crystal, space group, system, functional, remark, result
"CHCHCH on the silicon-terminated PtSi(011) surface, Miller index referred to axes b < a < c", -, -, optB88-vdW//rev-vdW-DF2, the same calculation in rev-vdW-DF2 missed its lab check, energy of formation from CH₄(g) and H₂(g) 2.90 eV
amorphous In-Zn mixed oxide with a molar In-to-Zn ratio of 2:1, -, "O atom (bonded to 4 In; 3.04 Å from the defect) at interstitial H (charge -1; as a hydroxyl; nearest metals In at 2.3 Å, Zn at 2.3 Å, In at 2.4 Å, In at 2.5 Å and In at 2.9 Å)", r2SCAN meta-GGA, "such values missed their lab check; a learned potential made the glass; it may ionize in a larger cell; metals trap two of the electrons, and in HSE06 such forms are almost never as stable as charge +1; includes a lasting rearrangement of the glass", ¹⁷O C_Q -1.87 MHz; electric field gradient asymmetry parameter 0.84
amorphous In-Ga-Zn oxide (In:Ga:Zn = 3:1:2), -, "O atom (bonded to 2 In and 2 Zn; 3.53 Å from the defect) at an O vacancy holding one H (charge +1; as H on metal; the missing O was bonded to 3 In; nearest metals In at 2.0 Å, In at 2.3 Å, In at 2.5 Å, Zn at 3.6 Å and In at 3.7 Å)", r2SCAN meta-GGA, such values missed their lab check; a learned potential made the glass, ¹⁷O C_Q 0.56 MHz; electric field gradient asymmetry parameter 0.77
gas-phase dissociative ionization e⁻ + 1-C6H12 → nPr + allyl⁺ + 2 e⁻, -, "parent molecule: 1-hexene, allyl: allyl radical", CCSD(T)//ωB97X-D3(BJ), -, 0 K thermochemical threshold energy 11.26 eV
"Sc-Nb co-doped Pbcn HfO₂ (12.5 cat.% Sc, 12.5 cat.% Nb)", -, "0 GPa, Hf₂₄Sc₄Nb₄O₆₄ quasirandom supercell, single configuration", DFT-LDA, not checked against measurements, calculated energy gap (counting any defect levels) 3.65 eV
a-Hf₂Si₂O₅N₂, -, "reaction Si-N + H2O → Si-OH + H-N of one molecule with one Si-N bond, at one 1.78 Å bond picked for a low transition state and for a low product, with the attacked Si bonded to 3 O and 1 N, and the leaving N to 3 Si at angles of 116° and 120° to the bond", r2SCAN+rVV10, "a learned potential made the glass; rough, as the saddle's unstable mode wasn't resolved", zero-point energy correction to the transition-state energy relative to the free gas and the empty glass 0.03 eV
the reaction HN(CH3)2* → N(CH3)2* + H* on Si-terminated Mo3Si(110), -, -, harmonic transition-state theory on optB88-vdW//rev-vdW-DF2, the same calculation in rev-vdW-DF2 missed its lab check on barriers, log10 of the forward rate constant in s⁻¹ at 200 °C 2.9; log10 of the forward rate constant in s⁻¹ at 300 °C 4.7; log10 of the forward rate constant in s⁻¹ at 400 °C 6.0; base-10 logarithm of the per-site reverse rate constant in s⁻¹ at 300 °C and unit coverages 6.2; reactive sticking coefficient at 300 °C (log10) -2.4
a-HfO₂ with an OH site density of 6.7 sites/nm², -, "reaction O-H* + MoCl5 → O-MoCl4* + HCl at a full inhibitor layer of butanethiol (bound by BuSH + OH* → C4H9S* + H2O; 3.3 per nm²), lateral cell area: 1.19 nm²", HSE06-D3(BJ)//r2SCAN+rVV10, not checked against measurements; one patch of a glass that a learned potential made, reaction energy between isolated reactants and isolated products -0.05 eV
interstitial O in a stack of amorphous HfO2 and amorphous SiO2 between TiN(001) electrodes with 1.7 more O per nm², -, "3.2 Å inside the electrode from interface 1 (with the amorphous HfO2), 8.6×10¹³ per cm²", HSE06 hybrid DFT, one site in one model; not checked against measurements, "defect formation energy, EF set by the metal electrode, μ from the total energy of the O₂ molecule 1.64 eV"
a regular Hf-O bond near the interface of amorphous HfO2 on amorphous SiO2, -, "2.1 Å into the amorphous HfO2 from interface 1, total charge 0, reaction: among the atoms of Hf-O + H2O, a step that breaks Hf-O, Hf-O, Hf-O and O-H and forms Hf-O, Hf-O, Hf-O, Hf-O, Hf-O and O-H", r2SCAN meta-GGA, one path at one site in one model; a more direct path may be much lower; not checked against measurements, forward barrier height 2.28 eV; barrier height for the reverse reaction 0.82 eV
the aqueous cleavage of the Si-O bond of Si(OH)F2-OSiH3 (a cluster model of SiO2) by HF2⁻ with NH4⁺, -, "3 further explicit waters, etchant at 1 mol/L, its parts already together, associative path", PBE0-D3(BJ)/SMD//B3LYP-D4, this method missed its lab check, "ΔG(INT4) vs. separated reactants (adduct, 25 °C) 11.9 kJ/mol; free-energy difference at 25 °C (fifth transition state, with Si–O cleavage, minus separated reactants) 14.1 kJ/mol; ΔG of the product complex vs. separated reactants (25 °C) -8.8 kJ/mol"
the gas-phase reaction ZnMe(nBu) → ZnMe + nBu, -, -, a collision-limit estimate on ωB97M-V//PBE0-D3(BJ), not checked against measurements, log₁₀ of the upper-bound high-pressure-limit rate coefficient in s⁻¹ at 200 °C -13.1; log₁₀ of the upper-bound high-pressure-limit rate coefficient in s⁻¹ at 300 °C -7.6; log₁₀ of the upper-bound high-pressure-limit rate coefficient in s⁻¹ at 400 °C -3.7
gas-phase reaction SiCl₄ + (CH₃)₃CNH₂ → SiCl₃NHC(CH₃)₃ + HCl, -, -, transition-state theory with Eckart tunneling on PBE0-D3(BJ)//ωB97X-D3(BJ), the same calculation in ωB97M-V missed its lab check on rates, common logarithm of the high-pressure limiting rate coefficient in cm³ molecule⁻¹ s⁻¹ at 100 °C -21.8; common logarithm of the high-pressure limiting rate coefficient in cm³ molecule⁻¹ s⁻¹ at 200 °C -20.4; common logarithm of the high-pressure limiting rate coefficient in cm³ molecule⁻¹ s⁻¹ at 300 °C -19.5; common logarithm of the high-pressure limiting rate coefficient in cm³ molecule⁻¹ s⁻¹ at 400 °C -18.8
CSi, "P6₃mc, no. 186", "B_C at a single Shockley stacking fault (1SSF) of type (4,2) on (0001), 6H polytype, Zhdanov symbol read towards the Si-terminated face, charge state q = -1", r2SCAN meta-GGA, not checked against measurements, "dopant segregation energy at the site closest to the fault plane, taken from the side of the polar fault with the lower dopant energy, negative values meaning segregation is favored -0.041 eV"
"bare α-quartz SiO2(0001), closed by siloxane bridges", -, "reaction SiMe3(NMe2) → SiMe3* + NMe2* (dissociative adsorption), 1.44 nm² slab cell", r2SCAN+rVV10, this method missed its lab check on barriers; may be largely strain, "forward reaction barrier from the adsorbed state 3.49 eV; relative energy of the transition state (zero = separated reactants) 2.99 eV; activation energy for the back reaction 0.08 eV; maximum uphill energy along the reaction pathway, from any state to any later one 3.49 eV"
C₂H₆(a) → C₂H₅(a) + H(a) on the Rh(111) facet, -, -, harmonic transition-state theory on rev-vdW-DF2, this method missed its lab check on barriers, log10 of the forward rate constant in s⁻¹ at 200 °C 7.1; log10 of the forward rate constant in s⁻¹ at 300 °C 8.0; log10 of the forward rate constant in s⁻¹ at 400 °C 8.6; base-10 logarithm of the per-site reverse rate constant in s⁻¹ at 300 °C and unit coverages 8.2; reactive sticking coefficient at 300 °C (log10) -3.7
amorphous phase of In-Ga-Zn-O with 1:4:1 cation stoichiometry, -, "O atom (of a hydroxyl; neighbours Ga at 2.01 Å (which has 5 O), Ga at 2.11 Å (6 O), In at 2.25 Å (5 O); H at 0.991 Å; 0.99 Å from the defect) at an O vacancy holding two H (charge +2; as one H on metal and a hydroxyl; the missing O was bonded to 3 Ga; nearest metals Ga at 1.8 Å, Ga at 2.4 Å, Ga at 2.8 Å, Ga at 2.9 Å and Ga at 3.1 Å)", HSE06 on r2SCAN geometries, such values missed their lab check; a learned potential made the glass, ¹⁷O C_Q -3.93 MHz; electric field gradient asymmetry parameter 0.66
a-Al₂O₃ with an OH site density of 7.2 sites/nm², -, "Mo(CO)6 adsorbed on a full inhibitor layer of hexanethiol (bound by HexSH + OH* → C6H13S* + H2O; 4.5 per nm²), less one molecule per cell,, lateral cell area: 1.11 nm²", transition-state theory on optB88-vdW//r2SCAN+rVV10, not checked against measurements; one patch of a glass that a learned potential made; the slab has a lower form; with estimated vibrations, "Ea(molecular desorption, 250 °C) in the Arrhenius rate law 0.62 eV; lg(k_des/s⁻¹), molecular desorption, T = 150 °C 9.0; lg(k_des/s⁻¹), molecular desorption, T = 250 °C 10.5; lg(k_des/s⁻¹), molecular desorption, T = 350 °C 11.4"
H-passivated Si₀.₅Ge₀.₅(100)-2×1 surface with one H atom per dimer atom, -, "band of the bend of SiH bonded to three Ge (2 modes per cell) at the reacting site before the step Si-H* + HfCl4 → Si-HfCl3* + HCl, lateral cell size 1.2 nm²", r2SCAN+rVV10, one random arrangement of the alloy, intensity-weighted harmonic frequency ΣI_iω_i/ΣI_i 607 cm-1; harmonic frequency with H replaced by D 451 cm-1
GaP, -, "chlorine-for-phosphorus substitution, charge +2, atom: Ga with 3 P at 2.31 Å and 1 Cl at 2.68 Å, 2.7 Å from the defect", r2SCAN ΔSCF, "such values missed their lab check, which had only other elements", Ga 2p core-level shift relative to the perfect crystal 1.18 eV; initial-state contribution to the Ga 2p core-level shift relative to the perfect crystal 1.12 eV; core-hole screening component of the gallium 2p XPS chemical shift vs. the defect-free crystal 0.06 eV
low-density a-InGaZnO₄ model with ρ = 5.53 g·cm⁻³, -, "Ga atom (bonded to 4 O; 3.15 Å from the defect) at an O vacancy (charge 0; the missing O was bonded to 2 In, 1 Ga and 1 Zn; nearest metals Ga at 1.4 Å, Zn at 1.6 Å, In at 2.5 Å, In at 2.9 Å and Ga at 3.1 Å)", LAK on r2SCAN geometries, "such values missed their lab check; a learned potential made the glass; the sign means little, as η is near 1", gallium-71 quadrupolar coupling C_Q -25.5 MHz
substitutional Al on the Zr site with a paired O vacancy at the 180° domain boundary on the (010) plane in polar Pca2₁ ZrO₂, -, "Pbca-type wall reversing the tetragonal pattern but keeping polar-layer registry, q = +1 complex involving a 3-coordinate O site, at (0, 0, 0) and (-0.25, -0.25, 0.25) in the paraelectric parent cell, one per 54 Å² of wall, switching path with O going through the cation plane", PBEsol on r2SCAN+rVV10 geometries, "not checked against measurements; uncorrected for its images' field, which can attract the wall", "activation energy for the domain wall to step through the defect (easier direction) 0.396 eV; domain-wall step barrier through the defect, harder direction 0.414 eV; overall energy barrier for the domain wall to pass the defect, easier direction 0.893 eV; overall barrier to wall passage through the defect, higher-barrier direction 0.931 eV"
aqueous complex formation ([Mn(H₂O)₆]^2+ + HPO₄^2- = [Mn(HPO₄)(H₂O)₅] + H₂O), -, "ligand, in any protonation state: phosphate", PBE0-D3(BJ)/SMD//B3LYP-D4 with 12 explicit outer waters, the same calculation in ωB97M-V/SMD missed its lab check; the method's mean absolute error on like measurements is 2.2 log units, common logarithm of the equilibrium binding constant at 25 °C 4.3
Ni3P-type GeTa₃, -, r²SCAN geometry, DFT (PBEsol), -, "ρ₀λ product along a (constant mean free path approximation) 31.4 ×10⁻¹⁶ Ω m²; resistivity–mean free path product for transport along c, constant-λ approximation 42.9 ×10⁻¹⁶ Ω m²; ρ×λ figure of merit (constant mean free path, from the isotropic average of the conductivity tensor) 34.5 ×10⁻¹⁶ Ω m²"
PtY₂, "Pnma, no. 62", r2SCAN-optimized geometry with lattice parameters b < a < c, HSE06 hybrid DFT, -, ⟨vF⟩ 3.10 ×10⁵ m/s
tetragonal ZrO₂ in P42/nmc with non-compensating O vacancies at 3.12% of the O sites, -, Zr₃₂O₆₂ cell at its equilibrium lattice parameters, r2SCAN+rVV10, -, mean BEC of Zr 5.36 e; mean BEC of O -2.77 e
O₂Os, "P4₂/mnm, no. 136", r²SCAN geometry, LAK + Boltzmann transport with a constant mean free path, the same calculation in r2SCAN missed its lab check; a component's sign depends on the scattering that is assumed, "ordinary low-field Hall coefficient RH for B ∥ a at 295 K (negative for electrons) 5.64 ×10⁻¹⁰ m³/C; ordinary Hall coefficient R0 in the low-field limit (T = 295 K, H ∥ c, negative for electrons) 2.47 ×10⁻¹⁰ m³/C; direction-averaged ordinary low-field Hall coefficient RH at 295 K (negative for electrons) 4.58 ×10⁻¹⁰ m³/C"
vacancy of Se beside a vacancy of Se across the layer in free-standing monolayer GeSe (puckered), -, -, rev-vdW-DF2, the same atoms are lower as another defect; not checked against measurements, "ΔEf (q = 0, solid Se reference) 3.24 eV; neutral-state formation energy at the Ge-rich chemical potential limit 2.66 eV; neutral-state formation energy at the Se-rich chemical potential limit 3.24 eV"
"polar orthorhombic (Pca21) Hf0.5Zr0.5O2 with La on 12.5% of the cation sites, Ce on 6.25% of the cation sites and compensating vacancies on 3.12% of the O sites", -, "stress-free, one quasi-random Hf13Zr13La4Ce2O62 cell", r2SCAN meta-GGA, not checked against measurements; the polar phase is strongly distorted, average ion-clamped dielectric constant ε∞ 4.93
wurtzite ZnO, P63mc, "vacancy of O next to a vacancy of Zn, charge +2, spin 1, about Cs symmetry, nucleus: O with 4 Zn at 1.95 to 1.98 Å, 3.04 Å from the atom with the most spin, mean of 2 alike, the lower in isotropic coupling's size of 2 such", DD-PBE0 on HSE06 geometries, -, ¹⁷O Fermi contact term -1.72 MHz; electron–nuclear dipolar coupling constant T for ¹⁷O (A∥ = A_iso + 2T) -2.98 MHz; eQV_zz/h at the ¹⁷O nucleus -0.68 MHz; N↑ − N↓ in the atom's Voronoi cell 0.032 electrons
amorphous In-Ga mixed oxide with a molar In-to-Ga ratio of 3:1, -, "O atom (bonded to 4 In; 4.00 Å from the defect) at interstitial H (charge +1; as a hydroxyl; nearest metals In at 2.6 Å, In at 2.6 Å, Ga at 2.8 Å, In at 2.8 Å and In at 3.2 Å)", r2SCAN meta-GGA, "not checked against measurements; a learned potential made the glass; includes a lasting rearrangement of the glass; without the cell's charged background, about 0.2 eV higher per unit of positive charge; with the core hole its sign may differ", initial-state ΔBE(O 1s) vs. the O mean in the defect-free film -0.02 eV; initial-state O 1s core-level binding energy shift relative to the same atom in the defect-free structure 0.07 eV
the gas-phase protolysis TiCl4 + CH3CH(CH3)OH → Ti(CH3CH(CH3)O)Cl3 + HCl, -, -, ωB97M-V//ωB97X-D3(BJ), this method missed its lab check on activation energies, H(TS) − H(separated reactants) at 298 K on the singlet (S = 0) surface 10.5 kJ/mol